Computed values

r2SCAN+SOC gives NaCu3SSe (space group P3m1) a computed smallest valence-to-conduction band gap at the same k-point of 1.203 eV.

DFT-r2SCAN gives ordered Zr2.5Ti0.5Si2 (space group P4/m, no. 83) a ρ of 5.619 g/cm³, an avg. NN distance rNN of 2.624 angstrom, an a-axis length of 6.988 angstrom, a cell length c of 3.730 angstrom and a ⟨d⟩ from the Ti site to its 4 NNs of 2.742 angstrom.

PET-OMAD-S (machine-learned potential) predicts that GaAlAsN (space group Pmc2_1, no. 26) has a bulk modulus B0 of 109 GPa.

AM05 gives palladium monosilicide (space group P4/nmm, no. 129) a N(E) within ~0.2 eV of EF of 0.257 states/eV per atom and a Fermi-surface average of vF of 7.137 10⁵ m/s.

DFT-PBEsol gives MgHfZrPd (space group P4mm, no. 99) a formation enthalpy of -0.4 eV per atom.

rVV10 gives TiV2S4Se2 (space group P-3m1, no. 164) an elastic stiffness constant C13 of 17.26 GPa, an elastic stiffness constant C33 of 47.27 GPa, an elastic stiffness constant C44 of 13.14 GPa, a max. atomic spin moment ms of 0.904 μ_B and a VRH Poisson's ratio of 0.232.

HSEsol gives Li2GeSSe2 (space group Imm2, no. 44) a computed smallest valence-to-conduction band gap at the same k-point of 1.225 eV and a direction-averaged hole mass mh (harmonic mean) of 0.711 mₑ.

HSE06+D3(BJ) predicts that V2Se5 (space group P21/m) has a mean atomic volume of 22 Å³/atom.

MACE-MPA-0 (machine-learned potential) gives ZnIr2Sn2 (space group P-3m1) (remark: without LO-TO splitting) a highest-frequency Γ mode without LO–TO splitting of 175 cm⁻¹.

DFT (LDA) predicts that V4SiSe8 (space group F-43m, no. 216) (remark: doubtful: it includes the strain energy of another functional's geometry) has a formation enthalpy of -0.7 eV per atom.

DFT-r2SCAN predicts that CaTiNi2 (space group P4/mmm, no. 123) has an a-axis length of 3.091 angstrom, a cell length c of 6.811 angstrom, a ρ of 5.240 g/cm³ and an avg. NN distance rNN of 2.659 angstrom.

rMS-RPBEl predicts that ordered Ga0.5Al2.5N2P (space group P3m1, no. 156) has a mean atomic volume of 14 Å³/atom.

DFT-PBEsol predicts that TaWGe (space group P4/nmm, no. 129) has a N(E) within ~0.2 eV of EF of 0.670 states/eV per atom, a Drude ħω_p (rms average over x, y and z) of 4.302 eV, a Drude ħω_p (ab-plane component) of 4.864 eV, a Drude plasma frequency for light polarized along c of 2.864 eV, a ⟨ρλ⟩ (orientational average) of 11.98 10⁻¹⁶ Ω m² and a product of resistivity and electron mean free path in the ab plane of 9.737 10⁻¹⁶ Ω m².

HSEsol predicts that CaMgAu2Ga (space group F222, no. 22) has a mean atomic volume of 21 Å³/atom.

DFT-PBEsol predicts that HfRh4Zn2Ga (space group P4/mmm) has an elastic stiffness constant C33 of 292.6 GPa, an elastic stiffness constant C44 of 105.2 GPa, a VRH Poisson's ratio of 0.314, an isotropic aggregate VP of 5.272 km s⁻¹, a polycrystalline transverse sound velocity of 2.745 km s⁻¹ and an elastic Debye temperature θD of 379.4 K.

r2SCAN+rVV10 predicts that Ti4MoNi (space group P4/mmm, no. 123) has a N(E) within ~0.4 eV of EF of 1.320 states/eV per atom.